Simulation summary

compound & symmetry & system & theory & remark & result \\
\hline
Si(100)-(2×1), with one H on each dimer atom & - & O atom (in C4H10AlO; bonded to C and Al) of the adsorbed product of the step Si-H* + AlMe2(OiPr) → Si-AlMe(OiPr)* + CH4, coverage 0.85 per nm² & r2SCAN ΔSCF on r2SCAN+rVV10 geometries & not checked against measurements; the product may have lower forms & O 1s BE shift (ref. O bound to C and Al in DMAI vapor) -1.02 eV; initial-state part of the O 1s shift (relative to O bonded to C and Al in gaseous AlMe2(OiPr)) 0.47 eV; final-state (screening) part of the O 1s shift (relative to O bonded to C and Al in gaseous AlMe2(OiPr)) -1.49 eV \\
isolated K⁰–Bi⁰ atom pair & - & pair energy minus the sum of the isolated-atom energies, lowest state found & scalar-relativistic MP2 & not checked against measurements & two-body interaction energy at 0.4 Å separation 4239.6 eV; two-body interaction energy at 0.45 Å separation 3015.6 eV; two-body interaction energy at 0.5 Å separation 2210.0 eV; two-body interaction energy at 0.6 Å separation 1269.4 eV; two-body interaction energy at 0.7 Å separation 754.0 eV; two-body interaction energy at 0.8 Å separation 465.9 eV \\
CrB-type SrSi & Cmcm & r2SCAN structure, axes c < a < b & PBEsol + Boltzmann transport with a constant relaxation time & the same calculation in r2SCAN missed its lab check on Hall coefficients for a constant mean free path; the mean Hall coefficient's sign depends on the scattering that is assumed; so anisotropic that a polycrystal's value can lie far from the mean & low-field Hall coefficient R$_0$ for H ∥ a at T = 295 K -12.1 ×10⁻¹⁰ m³/C; initial slope dρ_H/dB of the ordinary Hall resistivity for B ∥ b at 295 K (negative if electron-like) 17.9 ×10⁻¹⁰ m³/C; ordinary weak-field Hall coefficient at 295 K with the field along the c axis (negative for electron-like carriers) 8.28 ×10⁻¹⁰ m³/C; direction-averaged initial slope dρ_H/dB of the ordinary Hall resistivity at 295 K (negative if electron-like) 4.68 ×10⁻¹⁰ m³/C \\
β-Si$_3$N$_4$(0001) with OH and NH coverages of 6.0 and 6.0 nm⁻² & - & recoil ejection of Si(OH) from the surface, Si(OH) with 3 Si-N bonds to the surface given a translational kick straight out along the normal, its Si starting 1.31 Å under the highest atom, in a 1.50 nm² cell at 0 K & RPBE on r2SCAN geometries & not checked against measurements & frozen-fragment dissociation energy for loss of neutral Si(OH) 11.74 eV \\
individual Al adatom on the (111) face of aluminum & - & - & DFT-PBEsol & the same calculation in r2SCAN+rVV10 missed its lab check on barriers & surface migration energy by the hopping mechanism, easiest direction 0.038 eV \\
CHCHCHCHCHC adsorbed on Si-terminated tetragonal MoSi2(112) & - & - & optB88-vdW//rev-vdW-DF2 & the same calculation in rev-vdW-DF2 missed its lab check & E$_{form}$ using CH$_4$ gas and H$_2$ gas as references 6.30 eV \\
amorphous SiO$_2$ with 4.1 OH/nm² & - & reaction O-H* + MoCp2H2 → O-MoH(C5H5)2* + H2 (MoCp2H2 = bis(cyclopentadienyl)dihydridomolybdenum) at a full inhibitor layer of bis(dimethylamino)dimethylsilane (bound by SiMe2(NMe2)2 + H* → SiC4H12N* + C2H7N; 2.1 per nm²), 1.45 nm² supercell, gas pressure 10 Pa & transition-state theory on optB88-vdW//r2SCAN+rVV10 & not checked against measurements; one patch of a glass that a learned potential made; the separated products may be too high; the slab has a lower form; with estimated vibrations & E$_A$ (Arrhenius) for volatile product desorption at 250 °C 0.13 eV; common logarithm of k$_{des}$ in s⁻¹ for the volatile product at 250 °C 11.0 \\
TaCl$_2$(OH)$_4$⁻ (aq) & - & six-coordinate octahedral, total spin 0 & B3LYP-D4/C-PCM with no outer waters & - & shortest bonded Ta–Cl distance 2.542 Å; Ta–Cl bond length (max) 2.547 Å; shortest Ta–O(hydroxide) distance 1.942 Å; greatest tantalum–oxygen distance to coordinated OH⁻ 1.950 Å \\
amorphous Ga-Zn mixed oxide with a molar Ga-to-Zn ratio of 2:1 & - & Ga atom (bonded to 4 O; 3.58 Å from the defect) at an O vacancy holding one H (charge -1; as H on metal; the missing O was bonded to 2 Ga and 2 Zn; nearest metals Ga at 1.1 Å, Ga at 1.7 Å, Zn at 2.5 Å, Ga at 3.2 Å and Zn at 3.4 Å) & HSE06 on r2SCAN geometries & such values missed their lab check; a learned potential made the glass; metals trap two of the electrons, and in HSE06 such forms are almost never as stable as charge +1; includes a lasting rearrangement of the glass & nuclear quadrupole coupling constant C_Q of ⁷¹Ga 23.5 MHz \\
asymmetric 50.1° grain boundary (2 -3 0)/(-2 8 -7) (Σ39) in fcc Cu & - & - & LAK + Landauer transport & the same calculation in r2SCAN missed its lab check; a lower structure may exist; a form of nearly equal energy has another resistance & resistance–area product (RA) 0.235 fΩ m²; average electron reflection coefficient 21.4 %; Landauer conductance per unit area 0.9121 ×10¹⁵ S/m² \\
gas-phase dissociation SiMe3(OH) → SiMe3 + OH & - & - & B2GP-PLYP-D3(BJ)//ωB97X-D3(BJ) & not checked against measurements & bond dissociation energy (BDE) at 0 K 5.55 eV \\
gaseous Ti(NMe2)(OH)⁻ & - & doublet, anion of: (dimethylamido)(hydroxo)titanium & ωB97X-D3(BJ) & - & Ti–N distance 1.969 Å; Ti–O distance 1.864 Å; θ(N–Ti–O) 143 degrees \\
Cu$_2$O(100) slab with 5.6 bridge-bonded OH per nm² (native Cu oxide model) & - & MoOCl4 adsorbed, 1.43 nm² surface unit cell & r2SCAN+rVV10 & an electron probably moves on adsorption & shortest molybdenum–oxygen distance, from the molecule to the surface 2.37 Å; shortest chlorine–hydrogen distance, from the molecule to the surface 2.27 Å; adsorption-induced elongation of the molecule's longest-stretched Mo-Cl bond 6 %; Bader net charge of the adsorbate -0.87 e \\
bcc Mo symmetric tilt Σ9 (114)/[1-10] GB with Ti solute & - & one impurity atom per 0.84 nm² & RPBE & only its sign in r2SCAN was checked against measurements & change in Griffith work of interfacial separation per solute atom (Rice-Wang, negative if embrittling), solute at the energetically preferred site on either fracture surface 0.13 eV \\
amorphous indium gallium zinc oxide with an atomic ratio of In:Ga:Zn = 1:3:2 & - & Ga atom (bonded to 5 O; to 6 O without the defect; 2.15 Å from the defect) at an O vacancy (charge +2; the missing O was bonded to 2 In, 1 Ga and 1 Zn; nearest metals In at 2.1 Å, Ga at 2.2 Å, Zn at 2.5 Å, Zn at 3.6 Å and In at 3.6 Å) & LAK on r2SCAN geometries & such values missed their lab check; a learned potential made the glass & nuclear quadrupole coupling constant C_Q of ⁷¹Ga 26.0 MHz \\
polar Pca2₁ ZrO$_2$ containing Sr on 9.38% of cation sites together with compensating O-site vacancies on 4.69% of O sites & - & relaxed lattice parameters and positions (zero stress), one Zr$_{29}$Sr$_3$O$_{61}$ SQS, no configurational averaging & DFT-HSE06 & not checked against measurements; the polar phase is strongly distorted & computed bandgap (counting any defect levels) 5.17 eV \\
amorphous indium gallium zinc oxide with an atomic ratio of In:Ga:Zn = 1:4:1 & - & O atom (bonded to 3 Ga and 1 Zn; 3.06 Å from the defect) at interstitial H (charge +1; as a hydroxyl; nearest metals Ga at 2.5 Å, In at 2.7 Å, Ga at 2.8 Å, In at 3.1 Å and Ga at 3.2 Å) & HSE06 on r2SCAN geometries & such values missed their lab check; a learned potential made the glass & ¹⁷O quadrupole coupling constant (C_Q) 3.22 MHz \\
magnesia & - & $\mathrm{Pb_{Mg}}$, charge-state-specific ground-state geometry & DFT-HSE06 & not checked against measurements & relaxation volume in charge state +1 with the Fermi level at the valence band maximum 15.6 Å^3; relaxation volume of the defect with charge +1, electron chemical potential at the CBM 25.9 Å^3 \\
gaseous Ga(NCO) & - & name: (isocyanato)gallium & ωB97M-V//ωB97X-D3(BJ) & - & multiplicity of the electronic ground state 1 \\
process YS(g) + e⁻ → Y(g) + S⁺(g) + 2e⁻ & - & - & PBE0-D3(BJ)//ωB97X-D3(BJ) & not checked against measurements; an atom's spin-orbit lowering may be too small & reaction threshold energy from thermochemistry at 0 K 15.87 eV \\
t-Hf$_{0.5}$Zr$_{0.5}$O$_2$:Ga (P42/nmc) with 6.25% Ga on the cation sublattice and 1.56% charge-compensating V_O on the O sublattice & - & epitaxially strained to the (001) plane of the polar phase at -2% biaxial strain, in its own lowest-energy orientation, single Hf$_{15}$Zr$_{15}$Ga$_2$O$_{63}$ SQS & r2SCAN+rVV10 & not checked against measurements; the tetragonal cell is distorted, and is tetragonal only on average & pseudocubic short-axis length 4.926 Å; intermediate edge length of the pseudocubic cell 5.139 Å; max(a$_{pc}$, b$_{pc}$, c$_{pc}$) 5.217 Å \\
bixbyite indium(III) oxide & Ia-3 & $\mathrm{Pb_{In}}$, 24d Wyckoff site with 6 oxygen neighbors, average site–O distance 2.19 Å & DFT-r2SCAN & - & unpaired electron count at charge +1 0.0; unpaired electron count at charge 0 1 \\
R3m-phase InGaZnO$_4$ doped on the Zn site at Sn/(Sn + Zn) = 11.1 at.% (1.4×10²¹ Sn atoms/cm³) & - & Ga and Zn ordered into separate layers, periodic impurities in the neutral charge state, lattice vectors from r2SCAN before doping, SOC off & DFT-r2SCAN & not checked against measurements; its carriers just fill a band of the ordered array, and might be free in a random alloy & computed dopant-induced band-gap change ΔE$_g$ between host-derived band edges -0.163 eV \\
gas-phase dissociative ionization e⁻ + Ti(NEtMe) → Ti + NEtMe⁺ (rearranged) + 2 e⁻ & - & - & r2SCAN-D4//ωB97X-D3(BJ) & not checked against measurements; a ground state's spin is unsure & reaction threshold energy from thermochemistry at 0 K 8.82 eV \\
isolated Zn⁰–La⁰ atom pair & - & pair energy minus the sum of the isolated-atom energies, lowest state found & scalar-relativistic r2SCAN & not checked against measurements; r2SCAN's free La atom has a configuration that isn't the lowest in CCSD(T) & two-body interaction energy at 1 Å separation 170.1 eV; two-body interaction energy at 1.1 Å separation 109.5 eV; two-body interaction energy at 1.2 Å separation 72.44 eV; two-body interaction energy at 1.3 Å separation 48.68 eV; two-body interaction energy at 1.4 Å separation 32.92 eV; two-body interaction energy at 1.5 Å separation 22.34 eV \\
Ce-doped polar orthorhombic ZrO$_2$ (Pca2₁) with Ce on 18.8% of cation sites & - & relaxed lattice parameters and positions (zero stress), one Zr$_{26}$Ce$_6$O$_{64}$ SQS, no configurational averaging & DFT-HSE06 & not checked against measurements & average high-frequency dielectric constant ε$_∞$ 4.85 \\
isolated Ni⁰–Kr⁰ atom pair & - & state: lowest found, ratio: interaction energy / unscreened nuclear repulsion energy & scalar-relativistic r2SCAN & not checked against measurements & Coulomb screening factor for atoms 1.2 Å apart 0.00335; Coulomb screening factor for atoms 1.3 Å apart 0.00229; Coulomb screening factor for atoms 1.4 Å apart 0.00154; Coulomb screening factor for atoms 1.5 Å apart 0.00102; Coulomb screening factor for atoms 1.6 Å apart 0.000671; Coulomb screening factor for atoms 1.8 Å apart 0.000290 \\
single Ag atom adsorbed on clean orthorhombic NiSi(010) (Pnma axes, b shortest) & - & - & transition-state theory on RPBE with r2SCAN+rVV10's prefactor & the same calculation in r2SCAN+rVV10 missed its lab check on barriers; the thin slab distorts; the surface is metastable, as it has a lower form & per-path rate constant for hopping in the direction with the second-lowest barrier at 25 °C 190 s⁻¹; per-path rate constant for hopping in the direction with the second-lowest barrier at 100 °C 21000 s⁻¹; per-path rate constant for hopping in the direction with the second-lowest barrier at 250 °C 4.2e+06 s⁻¹; per-path rate constant for hopping in the direction with the second-lowest barrier at 400 °C 8e+07 s⁻¹ \\
TiI4 on amorphous HfO2 with 6.7 OH/nm² & - & not dissociated, surface concentration 0.84E14 cm-2 & rev-vdW-DF2//r2SCAN+rVV10 & not checked against measurements; one small patch, and a learned potential made the glass & electronic adsorption energy ΔE$_{ads}$, exothermic negative -1.69 eV \\
amorphous InGaZnO4 & - & Ga atom (bonded to 5 O; 2.33 Å from the defect) at interstitial H (charge -1; as a hydroxyl; nearest metals Ga at 2.3 Å, In at 2.8 Å, In at 2.9 Å, In at 3.2 Å and In at 3.3 Å) & LAK on r2SCAN geometries & such values missed their lab check; a learned potential made the glass; it may ionize in a larger cell; metals trap two of the electrons, and in HSE06 such forms are almost never as stable as charge +1 & nuclear quadrupole coupling constant C_Q of ⁷¹Ga -13.0 MHz \\
gas-phase reaction Sr(OAc)2 → Sr(OAc) + OAc & - & - & a collision-limit estimate on PBE0-D3(BJ) & not checked against measurements & upper-bound log10 k(p→∞) at 200 °C, with k in s⁻¹ -36.8; upper-bound log10 k(p→∞) at 300 °C, with k in s⁻¹ -27.0; upper-bound log10 k(p→∞) at 400 °C, with k in s⁻¹ -20.1 \\
tetragonal SnNi$_2$Hf$_2$ & P4$_2$/mnm & at the r2SCAN equilibrium geometry & HSE06 + Boltzmann transport with a constant mean free path & the same calculation in r2SCAN missed its lab check; the mean Hall coefficient's sign depends on the scattering that is assumed & low-field Hall coefficient R$_0$ for H ∥ a at T = 295 K -6.57 ×10⁻¹⁰ m³/C; ordinary weak-field Hall coefficient at 295 K with the field along the c axis (negative for electron-like carriers) 13.4 ×10⁻¹⁰ m³/C; direction-averaged initial slope dρ_H/dB of the ordinary Hall resistivity at 295 K (negative if electron-like) 0.091 ×10⁻¹⁰ m³/C \\